Computed values

non-crystalline Sn–Ga–Zn–O (19.5 at.% Sn, 14 at.% Ga, 3.3 at.% Zn and 63.2 at.% O) / r2SCAN+rVV10 (remark: a learned potential made the glass) / average Ga Born effective charge Z*: 3.10 e / average O Born effective charge Z*: -2.05 e / average Sn Born effective charge Z*: 4.05 e / average Zn Born effective charge Z*: 2.25 e